First-principles data

Within HSE06, IrBiSe in P213 (+1.6% uniaxial strain along [111], other dimensions held) is found to have a calculated band gap of 1.13 eV.